Simulation summary

PBEsol+DMFT gives hexagonal La3NiAl5 (space group P-62m) a largest persistent d-electron local moment in the paramagnet of 0.046 μ_B and a largest unscreened (instantaneous) d-shell local moment of 1.023 μ_B. PBEsol+DMFT gives a Cl_{O} center (site 1 of 2) in rhombohedral CaNi4O8 (space group R-3m) (on 1 of 16 sublattice sites) a largest persistent d-electron local moment in the paramagnet of 1.775 μ_B and a largest unscreened (instantaneous) d-shell local moment of 1.842 μ_B. PBEsol+DMFT gives tetragonal MnRh5 (space group P4/mmm) a largest persistent d-electron local moment in the paramagnet of 3.452 μ_B and a largest unscreened (instantaneous) d-shell local moment of 3.662 μ_B. PBEsol+DMFT gives Ti4Ta3VN4 (space group I4mm) a largest persistent d-electron local moment in the paramagnet of 0.456 μ_B, a largest unscreened (instantaneous) d-shell local moment of 1.957 μ_B and a QP mass enhancement of 1.205.